Calculated properties

compound; system; method; remark; new Zn-O bond length in the product [Å]
hydroxylated monoclinic HfO2(-111), with 2.3 terminal OH, 2.3 bridging OH and 2.3 H2O per nm²; reaction O-H* + ZnEt2 → O-ZnEt* + C2H6 (first ligand exchange), 1.31 nm² cell; r2SCAN+rVV10; other bonds change too; 1.87